{"formula": "ZrTiSe4", "sg": "P2/m", "case": "neutral point defect Zr_Ti, 24-atom supercell", "xc": "PBE+D3(BJ)", "mean outward shift of the defect site's first shell of neighbours [Å]": 0.095, "largest shift of a host atom [Å]": 0.099}
{"formula": "Sc2S2Se", "sg": "I-4m2", "case": "(100)-oriented surface, 11.3 Å thick", "xc": "r²SCAN", "ionization potential [eV]": 6.0}
{"formula": "InGa5P6", "sg": "P3m1", "xc": "r²SCAN", "lattice constant a [Å]": 3.892, "lattice constant c [Å]": 19.33}
{"formula": "MnFeB2", "sg": "Pmc21", "xc": "GGA-PBEsol", "volume [Å³/atom]": 8}